Computed values

1. Chevrel-phase Mo3S4, neutral sulfur vacancy: r²SCAN ΔM_tot per vacancy 0.00 μB
2. monoclinic Li5Ni2Fe5O12 (C2), neutral oxygen vacancy: r²SCAN+U ΔM_tot per vacancy 2 μB
3. cubic Fe2TiGa (Fm-3m), neutral iron vacancy: r²SCAN ΔM_tot per vacancy -2.49 μB
4. MnNiAl2 (I4/mmm), neutral Mn vacancy: r²SCAN ΔM_tot per vacancy 4.02 μB
5. rhombohedral V5Ga2C3 (R-3m), neutral gallium vacancy: GGA-PBEsol ΔM_tot per vacancy 0.00 μB
6. trigonal RbScW2O8 (P-3m1), neutral tungsten vacancy: r²SCAN ΔM_tot per vacancy 0.00 μB
7. epsilon-InSe, neutral selenium vacancy: r²SCAN+rVV10 ΔM_tot per vacancy 0.00 μB
8. cubic Mo3Zn2N (P4_132), neutral nitrogen vacancy: r²SCAN ΔM_tot per vacancy 0.00 μB
9. triclinic MnTaO4 (P-1), neutral oxygen vacancy: r²SCAN ΔM_tot per vacancy 2 μB
10. Ga2AlN3 (Imm2), neutral Al vacancy: r²SCAN ΔM_tot per vacancy 3 μB
11. hexagonal LaRhIn (P-62m), neutral lanthanum vacancy: r²SCAN ΔM_tot per vacancy 0.00 μB
12. monoclinic In3AsTe3 (Cm), neutral tellurium vacancy: r²SCAN+rVV10 ΔM_tot per vacancy 0.00 μB
13. monoclinic K2Ag2SnSe4 (P2/c), neutral selenium vacancy: r²SCAN+rVV10 ΔM_tot per vacancy 0.00 μB
14. trigonal Zr3CN2 (P-3m1), neutral nitrogen vacancy: r²SCAN ΔM_tot per vacancy 0.00 μB
15. monoclinic Cu2CdSiTe2Se2 (C2), neutral selenium vacancy: r²SCAN+rVV10 ΔM_tot per vacancy 0.00 μB
16. tetragonal NbPt6Cd (P4/mmm), neutral niobium vacancy: r²SCAN ΔM_tot per vacancy 0.00 μB
17. rock-salt LiBr (Fm-3m), neutral lithium vacancy: r²SCAN ΔM_tot per vacancy 0.00 μB
18. monoclinic BaIrO3 (C2/m), neutral oxygen vacancy: r²SCAN ΔM_tot per vacancy 0.15 μB
19. rhombohedral YInSe2 (R-3m), neutral indium vacancy: r²SCAN+rVV10 ΔM_tot per vacancy 0.00 μB
20. orthorhombic SrLaAuSi3 (Fmmm), neutral gold vacancy: r²SCAN ΔM_tot per vacancy 0.00 μB
21. rhombohedral Li2ZrTeO6 (R3), neutral oxygen vacancy: HSE ΔM_tot per vacancy 0.00 μB
22. Ti2N (P4/mmm), neutral N vacancy: r²SCAN ΔM_tot per vacancy 0.00 μB
23. CuIn2PS2 (I-4m2), neutral Cu vacancy: r²SCAN+rVV10 ΔM_tot per vacancy 0.00 μB
24. monoclinic PdRh2Se4 (C2/m), neutral selenium vacancy: r²SCAN ΔM_tot per vacancy 0.00 μB